Computed values

According to r2SCAN+rVV10, the etch step (*Si)2(*SiCl)SiCl → the surface without it + SiCl2(g) (SiCl2 leaving, with its neighbour's Cl) on Si(100)-(2×1):Cl with one Cl on each dimer atom (cell area 1.18 nm²) (remark: not checked against measurements) has a reaction energy with products at infinite separation, best site found of 5.61 eV.

At the optB88-vdW//rev-vdW-DF2 level, the reaction Mo(cyclo[C(CH2CH2)CHCHCHCH])(EtCp)* → Mo(EtCp)* + cyclo[C(CH2CH2)CHCHCHCH]* on Mo(110) (remark: this method puts whole depositions too far uphill) shows a reaction energy for separately adsorbed reactants and products of -0.14 eV.

At the optB88-vdW//rev-vdW-DF2 level, the reaction Ru(Me-amd)* + O* → Ru(CH3NC(CH3)NCH2)* + OH* on Ru(0001) (Me-amd: N,N'-dimethylacetamidinate) (remark: this method puts whole depositions too far uphill) shows a reaction energy for separately adsorbed reactants and products of 0.41 eV.

According to rev-vdW-DF2//r2SCAN+rVV10, the reaction MoCl5 → MoCl5* (between the inhibitors) at a full inhibitor layer of iodoethane (bound by EtI → C2H4* + I* + ½ H2; 2.7 per nm²) on clean (110) surface of tungsten (supercell area of 1.48 nm²) (remark: not checked against measurements; the inhibitors move aside, over an unknown barrier) has an energy change of reaction from isolated reactants to adsorbed products of -2.22 eV.